Calculated properties

KTl(CN)<sub>4</sub> [No. 65]; r2SCAN meta-GGA (remark: without LO-TO splitting); ω<sub>max</sub>(Γ) 2282 cm-1
Hf<sub>2</sub>BeSi [No. 31]; r2SCAN meta-GGA; formation energy -0.66 eV atom⁻¹
PrAuSb<sub>2</sub> [No. 129]; PBEsol, harmonic; PBEsol ⟨F⟩ of Sb 91 N/m
Yb<sub>2</sub>Y<sub>2</sub>Sb<sub>3</sub> [No. 199]; r2SCAN meta-GGA; formation energy -1.23 eV atom⁻¹
ZrNiPt<sub>2</sub> [No. 63]; r2SCAN meta-GGA; volume per atom 15.2 A^3/atom
BaLuBiS<sub>4</sub> [No. 62]; PBEsol, of the electrons alone, at long wavelengths; index of refraction 2.877; optical birefringence 0.131
LiGaAl [No. 187]; DFT (PBEsol); net magnetic moment μ 0.00 μ_B/atom
CsSb2 [C2/m]; r²SCAN+rVV10; volume per atom 39.8 A^3/atom
ZrRu3B [Pm-3m]; r2SCAN meta-GGA; net magnetic moment μ 0.00 μ_B/atom
BaAl<sub>2</sub>Si<sub>2</sub> [No. 139], wavelength: 532, thickness: 10; PBEsol, for the best-conducting or the mean polarisation; first plasmon energy E<sub>p</sub> (best-conducting or mean polarisation) 12.34 eV
CsRh<sub>3</sub>PbS<sub>2</sub> [No. 166]; DFT (PBEsol); net magnetic moment μ 0.00 μ_B/atom
leiteite (ZnAs<sub>2</sub>O<sub>4</sub>); r2SCAN meta-GGA; CBM effective mass 1.07 m₀
K3LuSi2O6(OH)2 [P-1]; r2SCAN meta-GGA; volume per atom 13.2 A^3/atom
KB<sub>2</sub>F<sub>7</sub> [No. 5]; r2SCAN meta-GGA; density 2.24 g cm⁻³; energy relative to competing phases 17 meV per atom; energy of cohesion 5.07 eV atom⁻¹
Rb3Lu2(PO4)3 [C2/c]; r2SCAN meta-GGA; net magnetic moment μ 0.00 μ_B/atom
CuAlTe2 [I-42d]; r2SCAN meta-GGA (remark: without LO-TO splitting); ω<sub>max</sub>(Γ) 319 cm-1
AgSCN [No. 12]; r²SCAN+D4; density 3.52 g cm⁻³; energy relative to competing phases 321 meV per atom; vs measured: AgSCN (C2/c): density = 3.746 g/cm³
LiAl<sub>2</sub> [No. 129]; DFT (PBEsol); formation energy 0.01 eV atom⁻¹
Cs<sub>2</sub>S<sub>2</sub>O<sub>6</sub> [No. 186], gap: G0W0; the Bethe-Salpeter equation (on r²SCAN's bands); lowest singlet exciton binding energy from the Bethe–Salpeter equation 2.181 eV; first bright exciton energy above S<sub>1</sub> 705 meV; energy difference ΔE between the first non-dark singlet state and the lowest singlet state 705 meV; total oscillator strength f<sub>tot</sub> of the first bright exciton 3.30 per nm³; oscillator strength f of the lowest-energy bright exciton, maximized over light polarization 9.9 per nm³; ΔE<sub>ST</sub> 984.3 meV
SbSeI [No. 156]; r²SCAN, of the electrons alone, at long wavelengths; optical birefringence 0.978; index of refraction 3.356
RbWPN<sub>4</sub> [No. 173]; r2SCAN meta-GGA; density 4.93 g cm⁻³; energy relative to competing phases -25 meV per atom; energy of cohesion 5.14 eV atom⁻¹
K2Hf(BO3)2 [P21/m]; r2SCAN meta-GGA; density 4.11 g cm⁻³; energy relative to competing phases 39 meV per atom; energy of cohesion 6.24 eV atom⁻¹
YSbSe [No. 129]; r2SCAN meta-GGA; formation energy -1.53 eV atom⁻¹
Mg₂Pd₅ZnB₂ [P4/mbm, tetragonal]; PBEsol, Reuss's bound at 300 K; Reuss-averaged bulk modulus at 300 K (PBEsol) 146.4 GPa
TaSiSb [No. 129]; PET-OMAD, quasi-harmonic to first order (on a structure that the potential relaxed and DFT didn't); MLIP-predicted CLTE at T = 300 K, averaged over the three axes 7.9 ppm/K; average coefficient of linear thermal expansion between 300 and 1000 K from a machine-learned interatomic potential 8.4 ppm/K; Grüneisen parameter γ at 300 K (MLIP) 1.62; lattice thermal expansion coefficient (1/a)(da/dT) at 300 K with an ML potential 7.0 ppm/K; α<sub>b</sub> (300 K, MLIP) 7.0 ppm/K; thermal expansion coefficient along the c axis at 300 K from a machine-learned potential 9.7 ppm/K
Cs2S2 [Immm]; r²SCAN+rVV10; net magnetic moment μ 0.00 μ_B/atom
CsRbF<sub>2</sub> [No. 225]; r²SCAN+rVV10; formation energy -2.86 eV atom⁻¹
KSnBr<sub>3</sub> [No. 11]; r²SCAN+rVV10; maximum zone-center phonon frequency without the nonanalytic correction 195 cm-1; position of the strongest Raman peak between 120 and 400 cm⁻¹ 195 cm-1; Raman scattering efficiency of the strongest peak in the 120–400 cm⁻¹ range 622.0 10⁻⁹ per cm and steradian; Raman efficiency summed over all non-longitudinal modes between 120 and 400 cm⁻¹ 804.5 10⁻⁹ per cm and steradian; area of the most intense Raman band in the 120–400 cm⁻¹ range as a percentage of the full-spectrum area 40 %
Sr<sub>2</sub>ZnSb<sub>2</sub> [No. 187]; r²SCAN+rVV10; net magnetic moment μ 0.00 μ_B/atom
Be(OH)F [No. 31]; r2SCAN meta-GGA; volume per atom 7.8 A^3/atom
ScAl3N4 [Pmn21]; r2SCAN meta-GGA; density 3.35 g cm⁻³; energy relative to competing phases 111 meV per atom; energy of cohesion 5.91 eV atom⁻¹
ThAsSe [No. 139]; r²SCAN+rVV10, for the best-conducting or the mean polarisation (remark: above a zero of ε1 at 1.31 eV that is too damped to count); first plasmon energy E<sub>p</sub> (best-conducting or mean polarisation) 17.65 eV